Simulation summary

Formula; Space group; System; Functional; Result
MoSi2; I4/mmm; F trapped at a vacancy of Mo, F next to 1 Si; DFT-r2SCAN; "F vibrational energy ħω (lowest of three modes, frozen host lattice) 30 meV; ħω_2 of F in the frozen host (ω1 ≤ ω2 ≤ ω3) 30 meV; highest vibrational mode energy ħω of F (host atoms fixed) 66 meV"
zirconium disilicide (ZrSi₂); Cmcm, No. 63; fluorine hopping between interstitial positions, rate-limiting transition state for 3D diffusion, F with 2 Si and 2 Zr neighbors; DFT-r2SCAN; "lower F vibrational frequency ħω normal to the jump path in a rigid host lattice 46 meV; vibrational quantum of F for the higher of two modes orthogonal to the reaction coordinate (rigid host) 55 meV"